Within HSEsol, a nanosheet of MoNbS2Se2 (remark: doubtful) is found to have an electron work function of 5.84 eV.
Within HSE06 hybrid DFT, the (100) surface of Rh8Co (space group I4/mmm) (8.0 Å film) (remark: not the ground state; doubtful: the run may have ended in a false, metastable or unconverged electronic or spin state) is found to have an electron work function of 4.47 eV.
a B2 FeSi(110) slab (t_film = 5.8 Å) was studied in r2SCAN meta-GGA, where its electron work function equals 4.93 eV.
A thin film exposing the (001) face of intermetallic Sc6Ag5Sn (slab thickness ca. 7 Å, Miller indices {110} in the underlying cubic lattice, Cu substitution at the outermost Ag positions) was studied in HSE06 hybrid DFT, where its electron work function equals 3.51 eV.
The (11-20) surface of Ti2TaCu6 (space group P6/mmm) (10.9 Å film) was studied in HSE06 hybrid DFT, where its electron work function equals 4.83 eV.
an intermetallic Nb5Pd4Au(110) slab (space group No. 123) (t_film = 7.9 Å) was studied in DFT-LDA, where its electron work function equals 4.22 eV.
an intermetallic Mg4LaIr2(100) slab (space group No. 136) (t_film = 12.6 Å) was studied in HSE06 hybrid DFT, where its electron work function equals 3.77 eV.
Within HSE06 hybrid DFT, the (010) surface of La3Ni4Si2 (space group C2/m) (8.0 Å film) is found to have an electron work function of 3.46 eV.
A (001) film of Y5Ir2 (about 7 Å thick) was studied in r2SCAN meta-GGA, where its electron work function equals 3.12 eV.
Within GGA-PBEsol, a thin film exposing the (100) face of intermetallic YZnSn2 (approximately 9 Å thick) is found to have an electron work function of 3.90 eV.
The (110) surface of TaNbWSi6 (space group Fmm2) (8.0 Å film) was studied in r2SCAN meta-GGA, where its electron work function equals 4.80 eV.
Within HSE06 hybrid DFT, an intermetallic V2Sn(100) slab (space group No. 139) (t_film = 4.8 Å) is found to have an electron work function of 3.90 eV.
Within GGA-PBEsol, the (100) facet of calcium palladium nickel phosphide (CaPdNiP2) (space group No. 119) (t_film = 6.0 Å) is found to have an electron work function of 4.00 eV.
an intermetallic RuIr4(10-11) slab (space group No. 166) (t_film = 4.7 Å) was studied in GGA-PBEsol, where its electron work function equals 5.44 eV.
Within SG4, an intermetallic Hf5Fe4Cu(101) slab (space group No. 123) (t_film = 9.1 Å) is found to have an electron work function of 3.84 eV.
The (110) surface of NbW2Mo (space group F-43m) (9.0 Å film) was studied in WC, where its electron work function equals 4.37 eV.